[hybrid DFT (HSE06)] alpha-quartz-type gallium arsenate (P3₁21): calculated band gap = 5.42 eV